{"formula": "HfTiRu2", "sg": "Fm-3m, no. 225", "case": "spin-orbit: if heavy", "xc": "Ziman's formula (on r²SCAN's electron-phonon coupling, with PBEsol's spin-orbit correction)", "(1/ρ)(dρ/dT) of the phonon-limited resistivity at room temperature in r2SCAN with any SOC correction [% per K]": 0.380}
{"formula": "VO2", "sg": "C2/m, no. 12", "case": "(201) surface plane", "xc": "r2SCAN", "vacuum work function [eV]": 5.84, "experimental value": "VO2 (P21/c): work function = 4.81 eV"}
{"formula": "CaRe4Si2", "sg": "P42/mnm", "xc": "r2SCAN", "volume per atom [Å³ per atom]": 15.9}
{"formula": "Y2O2Se", "sg": "I4/mmm, no. 139", "xc": "r2SCAN", "volume per atom [Å³ per atom]": 17.6}
{"formula": "Hg8Mo3O13", "sg": "P2/c", "xc": "r²SCAN+rVV10", "remark": "without LO-TO splitting", "top zone-centre optical mode [1/cm]": 931}
{"formula": "ZnAlON", "sg": "Pmm2", "case": "temperature: 300, grain: 20", "xc": "Boltzmann equation in PET-MAD, on a structure that the potential relaxed and DFT didn't", "average lattice thermal conductivity at room temperature for a grain size of 20 nm (BTE, machine-learning potential) [W/(m·K)]": 11.74}
{"formula": "Mg3SnGeAs4Se", "sg": "Imm2", "case": "temperature: 300", "xc": "Boltzmann equation in PET-MAD, on a structure that the potential relaxed and DFT didn't", "off-diagonal share of the lattice thermal conductivity at room temperature in an MLIP-based BTE calculation [%]": 0.65, "fraction of the scattering of heat-carrying phonons arising from four-phonon (4ph) processes at room temperature in a Boltzmann transport calculation with a machine learning interatomic potential (MLIP) [%]": 11.0, "phonon mean free path at 50% cumulative lattice thermal conductivity at room temperature (BTE, machine-learning potential) [nm]": 85.7, "κ_ph(300 K) along a from Boltzmann transport with a machine-learned force field [W/(m·K)]": 16.42, "lattice thermal conductivity κ_b at room temperature from BTE calculations with an ML potential [W/(m·K)]": 16.78, "κ_L along c at room temperature (MLIP-BTE) [W/(m·K)]": 8.18}
{"formula": "K5V10O27F", "sg": "Pm", "case": "start: r²SCAN", "xc": "GW (G₀W₀@r²SCAN)", "theoretical band gap [eV]": 3.67}
{"formula": "Gd3BiMnTi3O14", "sg": "R-3m, no. 166", "xc": "r2SCAN", "bulk elastic modulus [GPa]": 201}
{"formula": "ScZr2N3", "sg": "P4/nmm", "case": "(001) surface", "xc": "r2SCAN", "vacuum work function [eV]": 2.09}
{"formula": "LuCuO3", "sg": "Pbcm, no. 57", "xc": "r²SCAN+U+rVV10", "bulk elastic modulus [GPa]": 158}
{"formula": "PtGeO4", "sg": "Fdd2, no. 43", "xc": "HSE06", "theoretical band gap [eV]": 2.81}
{"formula": "Lu2ZrS5", "sg": "C2/m, no. 12", "xc": "r²SCAN+rVV10 with the gap of HSE06, with independent particles", "largest principal static electronic refractive index n(0)": 2.66, "WDD single-effective-oscillator energy E_o [eV]": 4.9}
{"formula": "PaMn2", "sg": "P6_3/mmc, no. 194", "xc": "r2SCAN", "largest local moment [Bohr magnetons]": 3.31, "J_s [T]": 0.44, "magnitude of the spin polarisation of the Fermi-level density of states [%]": 23}
{"formula": "ZnAlSiN3", "sg": "Cm, no. 8", "xc": "DD-r²SCANH with spin-orbit coupling", "theoretical band gap [eV]": 4.67}
{"formula": "Mg2AsI6F", "sg": "P-1", "xc": "r²SCAN with independent particles and HSE06's gap, at long wavelengths", "static birefringence Δn (IPA)": 0.142, "static refractive index in the independent-particle approximation": 2.19}